ZrHfO4 (space group I41md)
functional: r2SCANh
atomic volume: 12.6 Å³ per atom

Ni7O8 (space group Fm-3m), transition: Néel
functional: r2SCAN+U fit to orders, Monte Carlo
T_N (fit to magnetic configurations): 301 K

Y2CaNaF9 (space group I4/mmm)
functional: r2SCAN0
theoretical band gap: 9.88 eV

Ni5Y12Si2 (space group Imm2)
functional: r2SCAN
formation enthalpy: -0.37 eV per atom

CsSnBrCl2 (space group P4/mbm)
functional: HSEsol
formation enthalpy: -1.45 eV per atom

LiAlO2 (space group P63mc)
functional: r2SCAN
clamped-ion permittivity ε∞ computed with the r2SCAN functional: 2.89

NbLiF6 (space group C2/m)
functional: r2SCAN
net magnetic moment μ: 0.00 μB/atom

Zr3Ca2O8 (space group Pm), treated as non-magnetic
functional: r2SCAN
theoretical Eg^dir: 4.51 eV

CrMnS2 (space group R-3m)
functional: r2SCAN
mass density: 4.25 g/cm³
energy relative to the most stable decomposition products: 77 meV atom⁻¹
atomisation energy per atom: 4.10 eV per atom
N(EF): 0.36 per eV per atom

KC2N3 (space group R3)
functional: r2SCAN
mass density: 2.22 g/cm³
energy relative to the most stable decomposition products: 49 meV atom⁻¹
atomisation energy per atom: 5.28 eV per atom

ErNi2Ge2 (space group I4/mmm)
functional: PBE
remark: 4f moments left out
net magnetic moment μ: 0.00 μB/atom

HgK2RbF5 (space group C2/c)
functional: r2SCAN+rVV10
atomic volume: 17.6 Å³ per atom

Re4V3B3 (space group P63mc)
functional: r2SCAN
atomic volume: 11.4 Å³ per atom

NiCu6Sn2 (space group P3m1)
functional: r2SCAN
formation enthalpy: 0.03 eV per atom

Mg3Nd (space group R-3m)
functional: PBE
remark: 4f moments left out
net magnetic moment μ: 0.00 μB/atom

Mn3BiSr3N3 (space group Fmmm)
functional: r2SCAN
mass density: 5.85 g/cm³
energy relative to the most stable decomposition products: 160 meV atom⁻¹
atomisation energy per atom: 3.84 eV per atom

Sc2CaO4 (space group Cmcm), gap: HSE06, wavelength: 589, thickness: 500
functional: r2SCAN
theoretical Kane parameter Ep for the transition across the lowest direct bandgap: 0.00 eV

HoLiO2 (space group I41/amd)
functional: optB86b-vdW
remark: 4f moments left out
net magnetic moment μ: 0.00 μB/atom

NaGeB3 (space group Pnnm)
functional: r2SCAN
mass density: 3.46 g/cm³
atomisation energy per atom: 4.80 eV per atom

BeOs2Re4B2 (space group Pbcn)
functional: r2SCAN
atomic volume: 11.6 Å³ per atom

CrPS4 (space group C2/m)
functional: r2SCAN+rVV10
net magnetic moment μ: 0.00 μB/atom

NiMnB2O6 (space group R-3)
functional: r2SCAN+U
site magnetic moment (max.): 2.60 μB
volume magnetization μ0M: 0.14 T
min(E_non-FM) − EFM: -2.5 meV per magnetic atom

high-temperature V3O5 (space group C2/c)
functional: r2SCAN+U
theoretical Eg^dir: 0.48 eV
experimental value: V3O5 (monoclinic, low-temperature, P2/c): optical gap 0.62 eV (below the 430 K transition, optical data)

TaLiOF4 (space group C2/m)
functional: r2SCAN+rVV10
atomic volume: 12.8 Å³ per atom